Within r²SCAN, LuCo4Au (F-43m) is found to have a degree of spin polarisation around EF of -67.79 % and a highest spin moment of any atom of 1.833 μB. CaCuF6 (R-3) (+0.8% biaxial strain in the (0001) plane) was studied in r²SCAN, where its degree of spin polarisation around EF equals 100 %, its highest spin moment of any atom equals 0.656 μB, its E_strain equals 0.264 meV/atom and its avg. in-plane stress (+ = tension) equals 0.264 GPa. trigonal CoCu2In2 (P3m1) (at 4 GPa) was studied in BLYP (remark: doubtful), where its degree of spin polarisation around EF equals -25.24 % and its highest spin moment of any atom equals 0.495 μB. Within r2SCAN-L, cubic AgNi7 (Fm-3m) (on the lattice of Pd7Ag) is found to have a degree of spin polarisation around EF of -81.49 % and a highest spin moment of any atom of 0.855 μB. Within PBEsol, monoclinic Ag3NiPd (P2/m) (at 8 GPa) (remark: doubtful) is found to have a degree of spin polarisation around EF of -9.26 % and a highest spin moment of any atom of 0.113 μB. Within HSE06, hexagonal Co6GaSn4Zn (P6/mmm) (on the lattice of Co6ZnGaGe4) is found to have a degree of spin polarisation around EF of -27.26 %. tetragonal C5NV3Zr3 (P4/mmm) was studied in r²SCAN (remark: doubtful), where its degree of spin polarisation around EF equals 38.42 %. cubic Na2Rh (Fm-3m) (at 1 GPa) was studied in r²SCAN (remark: doubtful), where its degree of spin polarisation around EF equals -95.59 %. trigonal Au2CrO2 (P-3m1) (-0.5% biaxial strain in the (0001) plane) was studied in r2SCAN+rVV10, where its degree of spin polarisation around EF equals 85.95 %, its highest spin moment of any atom equals 2.392 μB, its E_strain equals 0.690 meV/atom and its avg. in-plane stress (+ = tension) equals -1.653 GPa. trigonal MoReS6Ti (P3m1) was studied in rVV10 (remark: doubtful), where its degree of spin polarisation around EF equals 26.71 %. Within MS-PBEl, cubic NiPtSi (F-43m) (on the lattice of PtPdSi) is found to have a degree of spin polarisation around EF of 18.07 %. monoclinic Ag4Ni (C2/m) was studied in HSE06 (remark: doubtful), where its degree of spin polarisation around EF equals -4.11 % and its highest spin moment of any atom equals 1.022 μB. Within rVV10, trigonal MoNbSeTe3 (P3m1) is found to have a degree of spin polarisation around EF of -14.27 % and a highest spin moment of any atom of 0.349 μB. tetragonal AuCoSr4 (P4/mmm) was studied in HSE06 (remark: doubtful), where its degree of spin polarisation around EF equals -4.77 %. Within r²SCAN, trigonal PdTe4Ti (P-3m1) (on the lattice of PtPdTe4) is found to have a degree of spin polarisation around EF of 65.80 %, a highest spin moment of any atom of 0.482 μB, a direction-averaged ρλ of 29.29 10⁻¹⁶ Ω m², a bulk resistivity × MFP, basal plane of 23.81 10⁻¹⁶ Ω m² and a bulk resistivity × MFP, c direction of 54.23 10⁻¹⁶ Ω m². cubic CMn3Zn (Pm-3m) was studied in PBEsol, where its degree of spin polarisation around EF equals -22.87 % and its highest spin moment of any atom equals 1.688 μB. In the lab, it shows an ordered moment of 1.6 μB (cubic, for Mn, ferromagnetic cubic phase, between 233 K and 380 K). Within r2SCAN+rVV10, HfVNi2Ge4 (P4mm) is found to have a degree of spin polarisation around EF of -33.23 % and a highest spin moment of any atom of 0.945 μB. MnAgF6 (R-3) (on the lattice of ReAgF6) was studied in PBEsol, where its degree of spin polarisation around EF equals 97.13 %. orthorhombic CuLiSc4 (Cmmm) was studied in SCAN+rVV10 (remark: doubtful: a missing or small moment may come from starting with too little spin, or none), where its degree of spin polarisation around EF equals -3.61 % and its highest spin moment of any atom equals 0.090 μB. Within r²SCAN, Sc3CoIn2 (P4/mmm) (-2.4% biaxial strain in the (110) plane) is found to have a degree of spin polarisation around EF of 6.89 %, a highest spin moment of any atom of 1.542 μB and an avg. in-plane stress (+ = tension) of -4.548 GPa. cubic dicobalt silicide (Fm-3m) was studied in WC (remark: doubtful), where its degree of spin polarisation around EF equals -15.08 % and its highest spin moment of any atom equals 0.168 μB. Within r²SCAN, hexagonal FePd5 (P-62m) is found to have a degree of spin polarisation around EF of -52.81 % and a highest spin moment of any atom of 3.613 μB. hexagonal manganese diselenide (P6_3/mmc) was studied in r2SCAN+rVV10 (remark: not the ground state), where its degree of spin polarisation around EF equals 94.54 % and its highest spin moment of any atom equals 3.546 μB. In the lab, MnSe2 (pyrite, Pa-3) shows an ordered moment of 5 μB (for Mn). Within PBEsol, tetragonal In6NbSc4Ti (I4/mmm) is found to have a degree of spin polarisation around EF of 17.92 % and a highest spin moment of any atom of 0.396 μB.